When LaSc2NiIr2Sn3 in Amm2, #38 is calculated with r²SCAN, the quadrupole coupling size (Sc) is 17.0 MHz, the highest NQR line (Sc) is 3.65 MHz, the field gradient Vzz (Ni) is 4.39 ×10²¹ V/m², the field gradient's asymmetry (Ni) is 0.12, the quadrupole coupling size (Ni) is 17.2 MHz and the highest NQR line (Ni) is 8.61 MHz.
We ran r²SCAN on TiVSb in I4/mmm, #139 and found that its quadrupole coupling size (V) is 4.35 MHz, its highest NQR line (V) is 0.931 MHz, its field gradient Vzz (Sb) is -1.56 ×10²¹ V/m², its field gradient's asymmetry (Sb) is 0.00, its quadrupole coupling size (Sb) is 20.5 MHz and its highest NQR line (Sb) is 6.16 MHz.
When Hf4CoN2 in Cmcm, #63 is calculated with r²SCAN, the quadrupole coupling size (N) is 0.161 MHz and the highest NQR line (N) is 0.151 MHz.
We ran r²SCAN on Sr2Ca2Au3 in R-3m, #166 and found that its quadrupole coupling size (Ca) is 1.23 MHz and its highest NQR line (Ca) is 0.264 MHz.
When RbKLiAlF6 in R-3m, #166 is calculated with r²SCAN, the quadrupole coupling size (K) is 0.209 MHz, the highest NQR line (K) is 0.104 MHz, the field gradient Vzz (Li) is 0.058 ×10²¹ V/m², the field gradient's asymmetry (Li) is 0.00, the quadrupole coupling size (Li) is 0.056 MHz and the highest NQR line (Li) is 0.028 MHz.
We ran r²SCAN on Hf4InN in P2/m, #10 and found that its quadrupole coupling size (N) is 0.947 MHz and its highest NQR line (N) is 0.788 MHz.
We ran r²SCAN on MgIr2Ge in P4/mmm, #123 and found that its quadrupole coupling size (Ge) is 8.32 MHz and its highest NQR line (Ge) is 1.39 MHz.
When LiH2PO2 (lithium hypophosphite) in C2/m, #12 is calculated with r2SCAN+rVV10, the quadrupole coupling size (H) is 0.111 MHz, the highest NQR line (H) is 0.083 MHz, the field gradient Vzz (P) is 0.68 ×10²¹ V/m² and the field gradient's asymmetry (P) is 0.23.
When CaLaY2Se4 in P2/m, #10 is calculated with r2SCAN+rVV10, the quadrupole coupling size (La) is 4.28 MHz and the highest NQR line (La) is 0.910 MHz.
We ran r²SCAN on Cs6Rb2Au2O in C2/m and found that its quadrupole coupling size (O) is 0.131 MHz and its highest NQR line (O) is 0.038 MHz.
When Cu2ZnAl in P4/mmm, #123 is calculated with r²SCAN, the quadrupole coupling size (Zn) is 0.486 MHz, the highest NQR line (Zn) is 0.146 MHz and the field gradient Vzz (Al) is 0.02 ×10²¹ V/m².
When BaSr(SeO4)2 in R-3, #148 is calculated with r²SCAN, the quadrupole coupling size (Sr) is 8.91 MHz, the highest NQR line (Sr) is 1.49 MHz, the field gradient Vzz (Se) is -0.93 ×10²¹ V/m² and the field gradient's asymmetry (Se) is 0.00.